formula; symmetry; case; method; remark; ⁷³Ge hyperfine principal value A_1 (ordered by increasing magnitude) [MHz]; intermediate-magnitude principal value of the ⁷³Ge hyperfine tensor [MHz]; principal component of A(⁷³Ge) with the largest absolute value [MHz]
diamond-cubic germanium; Fd-3m, No. 227; C–vacancy pair (C_Ge–V_Ge), at the measured lattice, charge -3, spin 1/2, about Cs symmetry, nucleus: Ge with 4 Ge at 2.44 to 2.48 Å, 3.55 Å from the atom with the most spin; DFT-HSE06; the isotropic part lacks core polarization; -10.7; -10.9; -18.5
rutile germanium(IV) oxide; -; complex of a N substitutional on O and a N substitutional on O (N_O–N_O), charge -1, spin 1/2, about C1 symmetry, nucleus: Ge with 2 N at 1.83 to 1.91 Å and 4 O at 1.89 to 2.00 Å, 1.91 Å from the atom with the most spin; DFT-HSE06; the isotropic part lacks core polarization; 15.9; 16.6; 17.6